First-principles data

Formula	Symmetry	Case	Functional	Remark	Result
cubic zinc monosulfide	-	sodium in an interstitial position (Na<sub>i</sub>)	DD-RSH-CAM	-	distance from the Na atom to its nearest neighbour, Zn (charge +1) 2.56 Å
Si (elemental silicon)	-	germanium-copper pair (Ge<sub>Si</sub>–Cu<sub>i</sub>), charge 0, spin 1/2, about C2v symmetry, nucleus: Cu with 9 Si at 2.42 to 2.76 Å and 1 Ge at 2.79 Å, part of the defect and with the most spin	PBEsol on HSE06 geometries	probably depends on the cell's size	net spin on the atom (in its Voronoi cell) 0.091 electrons
C-containing Σ = 17 (530)[001] symmetrical tilt boundary in BCC W	-	interstitial impurity, 1.14 impurity atoms per nm²	r²SCAN + Landauer transport	this method missed its lab check on pure metals' clean boundaries; may not be converged	specific resistance added to the clean boundary's -0.21 fΩ m²; specific resistance 1.33 fΩ m²; mean electron reflection probability 52.8 %; Landauer conductance per area 0.3958 ×10¹⁵ S/m²
dicobalt hexacarbonyl tert-butylacetylene adsorbed on hydroxylated hexagonal La2O3(0001), with 10.0 OH per nm²	-	coverage 0.83 per nm², intact	rev-vdW-DF2//r²SCAN+rVV10	not checked against measurements; one of several forms of this termination; the surface is metastable, as it has a lower form; a bond of the surface opens	adsorption energy (negative if bound) -1.44 eV
surface reaction Si<sub>3</sub>H<sub>8</sub>* + F* → SiH<sub>3</sub>SiH<sub>2</sub>SiH<sub>2</sub>* + HF* on an Si/Ti-terminated C54-TiSi<sub>2</sub>(131) slab in the a < b < c axis setting	-	-	optB88-vdW//rev-vdW-DF2	not checked against measurements; a bond is so stretched that an adsorbate may be little more than its pieces	reaction energy (each species adsorbed separately) 0.86 eV
zinc-blende CdTe	F-43m	interstitial Mo, with the pure elements as reservoirs	rev-vdW-DF2 with HSE06 band edges	a lower state may be missing; not checked against measurements	formation energy with Fermi level in mid gap 3.95 eV; most stable charge with Fermi level in mid gap 2 e
otherwise clean GaN(10-10)	-	reaction N2H4(g) + H* → N2H3* + H2(g) (exchange with a surface group; the molecule's H atom bonds to the surface group's H atom, and the rest of the molecule stays on the surface) at a surface Ga atom, 1.32 nm² cell	r²SCAN+rVV10	not checked against measurements	transition-state energy (relative to the separated reactants) -0.21 eV; reverse barrier (from the adsorbed products) 0.54 eV
a-GaZnO (Ga:Zn = 5:1)	-	O atom (bonded to 3 Ga; 3.29 Å from the defect) at an O vacancy holding one H (charge +1; as H on metal; the missing O was bonded to 3 Ga; nearest metals Ga at 1.6 Å, Ga at 1.9 Å, Ga at 2.3 Å, Ga at 3.2 Å and Ga at 3.6 Å)	r²SCAN	not checked against measurements; a learned potential made the glass; includes a lasting rearrangement of the glass; without the cell's charged background, about 0.2 eV higher per unit of positive charge; with the core hole its sign may differ	initial-state O 1s binding-energy shift (relative to its element's mean in the defect-free film) -0.28 eV; initial-state O 1s binding-energy shift (relative to the same atom without the defect) -0.23 eV
the aqueous cleavage of the Si-Ge bond of Si(OH)3-Ge(SiH3)3 (a cluster model of SiGe) by HF2⁻	-	3 further explicit waters, etchant at 1 mol/L, associative path	PBE0-D3(BJ)/SMD//B3LYP-D4	this method missed its lab check; in ωB97M-V/SMD it lies below a neighboring minimum, so is no barrier from that side	Gibbs energy of the second transition state relative to the separated reactants (Si-Ge breaks, 25 °C) 24.6 kJ/mol
B4C	Cm	interstitial Ag	HSE	a lower state may be missing; a charge may not be stable; the guest may have taken a host atom's site; this method missed its lab check on levels	zero phonon line (hole capture at charge -2) 3.20 eV; relaxation energy (hole capture at charge -2) 1.17 eV; emission peak if radiative (hole capture at charge -2) 2.03 eV; emission width at 300 K (hole capture at charge -2) 0.61 eV
bare monoclinic ZrO2(001)	-	etch step *ZrF + HF(g) → *ZrF-F + H (on 1 O), where F is shared with Zr (HF splitting its H-F bond; once the site has reacted with 1 HF), 1.07 nm² cell	HSE06-D3(BJ)//r²SCAN+rVV10	the surface is metastable, as it has a lower form	calculated gap of the thin slab with its surface states (before the step) 5.02 eV; highest occupied level of the slab (before the step, relative to vacuum) -8.31 eV; lowest unoccupied level of the slab (before the step, relative to vacuum) -3.29 eV; calculated gap of the thin slab with its surface states (with the products adsorbed) 5.07 eV
β-gallium sesquioxide	-	beryllium-lithium pair (Be<sub>Ga</sub>–Li<sub>i</sub>), charge 0, on the Ga site with 4 O at 1.84 to 1.87 Å, atom: O with 1 Be at 1.59 Å, 1 Li at 1.79 Å and 2 Ga at 1.97 Å, 1.6 Å from the defect	PBEsol ΔSCF on r²SCAN geometries	such values missed their lab check	core-level O 1s binding-energy shift (relative to the same site in the perfect crystal) 0.16 eV; core-level O 1s binding-energy shift (relative to the mean over O's sites in the perfect crystal) -0.06 eV
amorphous 1:3:6 indium-gallium-zinc oxide	-	Ga atom (bonded to 4 O; 3.95 Å from the defect) at interstitial H (charge +1; as a hydroxyl; nearest metals Zn at 2.5 Å, Zn at 2.5 Å, Zn at 2.6 Å, Ga at 3.1 Å and In at 3.6 Å)	LAK on r²SCAN geometries	such values missed their lab check; a learned potential made the glass; includes a lasting rearrangement of the glass	quadrupole coupling C_Q of ⁷¹Ga 15.3 MHz
a Si dangling bond (backed by three C) near the interface of SiO2 on the polar faces of 4H-SiC	-	0.8 Å into the 4H-SiC from interface 1, the Si face, (0001), of 4H-SiC against SiO2, total charge +1, reaction: Si-F → bare Si + F in a nearby bond	HSE06 + transition-state theory with a kT/h prefactor	one path at one site in one model; the bonds that change differ from those named; an end point may not be fully relaxed; not checked against measurements	log10 of the reverse rate per second (at 125 °C) -11.8; log10 of the reverse rate per second (at 400 °C) -1.5
SnF<sub>4</sub>(001)	-	reaction Sn(THF)* + 4 F* → Sn vacancy + SnF4(THF)(g) at a top Sn atom (originally bonded to 6 F), 1.65 nm² surface cell	r²SCAN+rVV10	not checked against measurements	desorption energy of the etch product 4.81 eV
a-InZnO (In:Zn = 2:1)	-	In atom (bonded to 6 O; 3.28 Å from the defect) at an O vacancy holding two H (charge +2; as one H on metal and a hydroxyl; the missing O was bonded to 4 In; nearest metals In at 1.9 Å, In at 2.4 Å, In at 2.5 Å, In at 2.9 Å and Zn at 3.5 Å)	LAK on r²SCAN geometries	such values missed their lab check, which had only other elements; a learned potential made the glass	quadrupole coupling C_Q of ¹¹⁵In -336 MHz